formula	symmetry	system	functional	compression modulus [GPa]	measured
V3W	Fm-3m	-	DFT (PBEsol)	229	-
potassium tin arsenide KSnAs	#186	-	DFT (PBEsol)	27	-
tiemannite (HgSe)	-	-	DFT (PBEsol)	52	bulk modulus = 50 GPa (zincblende)
TiOs	Pm-3m	on the lattice of HfOs	AM05	129	-